First-principles data

the aqueous equilibrium [WF5(OH)] ⇌ [WOF5]⁻ + H⁺ by LC-ωPBE-D3(BJ)/SMD//B3LYP-D4 with no outer waters and a literature proton hydration energy (remark: the same calculation in ωB97M-V/SMD missed its lab check; the method's mean absolute error on like measurements is 4.1 log units) → acid dissociation exponent at 25 °C -15.8
gaseous NiCl2, name: nickel dichloride by binary-encounter-Bethe (BEB) theory on Hartree-Fock orbitals with an ωB97M-V threshold (remark: not checked against measurements; Hartree-Fock's electronic state may differ from DFT's) → k_ion (Maxwellian electrons, kBT = 2 eV) 1.3e-16 m³/s, k_ion (Maxwellian electrons, kBT = 3 eV) 1.4e-15 m³/s, k_ion (Maxwellian electrons, kBT = 5 eV) 1.1e-14 m³/s, k_ion (Maxwellian electrons, kBT = 10 eV) 5.9e-14 m³/s
amorphous indium zinc oxide with an atomic In:Zn ratio of 1:3, H atom (of a hydroxyl; nearest O at 0.977 and 1.91 Å; its O has Zn at 2.00 Å (which has 4 O), Zn at 2.17 Å (4 O), In at 2.33 Å (4 O)) at interstitial H (charge -1; as a hydroxyl; nearest metals Zn at 2.4 Å, Zn at 2.5 Å, Zn at 2.6 Å, Zn at 2.6 Å and Zn at 2.7 Å) by HSE06 on r2SCAN geometries (remark: such values missed their lab check, which had only other elements; a learned potential made the glass; it may ionize in a larger cell; metals trap two of the electrons, and in HSE06 such forms are almost never as stable as charge +1) → C_Q (e²qQ/h) of ²H 0.260 MHz, electric-field-gradient (EFG) asymmetry η 0.02
beta-silicon nitride in P63/m, complex of a magnesium substitutional on silicon and an oxygen substitutional on nitrogen, charge +1, spin 1, on the N site with 3 Si at a mean 1.74 Å, about C1 symmetry, nucleus: O with 2 Si at 1.68 to 1.71 Å and 1 Mg at 1.94 Å, part of the defect, 3.24 Å from the atom with the most spin by PBEsol on HSE06 geometries → ¹⁷O isotropic hyperfine coupling constant 0.39 MHz, uniaxial hyperfine constant b of the oxygen-17 nucleus (A∥ = a + 2b) -0.13 MHz, ¹⁷O NQCC -5.06 MHz, integrated spin magnetization in the atom's Voronoi volume 0.002 electrons
removal of one hydrogen atom from an isolated SiH3(NSi2H6) molecule to leave SiH2(NSi2H6) by ωB97M-V//ωB97X-D3(BJ) (remark: not checked against measurements) → energy required to break the bond at T = 0 K 3.90 eV
gas-phase ligand-exchange reaction RhCl(CO)2 + AlH3 → RhH(CO)2 + AlH2Cl by r2SCAN-D4//ωB97X-D3(BJ) (remark: not checked against measurements) → H(TS) − ΣH(isolated starting reactants) at 298 K for step 2 of 2 on the singlet path -206.6 kJ mol⁻¹
aqueous-phase reaction between HF and SiCl(OSiH3)3 forming SiFCl(OSiH3)2 and SiH3(OH), 1 M in pure H2O, no dissociation, no explicit solvent waters by LC-ωPBE-D3(BJ)/SMD//B3LYP-D4 (remark: checked against only a few measurements; the continuum hydrates HF too weakly) → G(products) − G(reactants) at 25 °C -15.2 kJ mol⁻¹
bare W(110) surface, tetrakis(dimethylamido)zirconium adsorbed on a full inhibitor layer of bis(dimethylamino)dimethylsilane (bound by SiMe2(NMe2)2 → SiC4H12N* + C2H6N*; 1.3 per nm²), in-plane cell area 1.48 nm² by transition-state theory on rev-vdW-DF2//r2SCAN+rVV10 (remark: not checked against measurements; with estimated vibrations) → 150 °C rate constant for desorption as the intact molecule, as log10(k/s⁻¹) 12.4